- beta-YDS: PBE average distance from Y to its 6 nearest neighbors 2.285 Å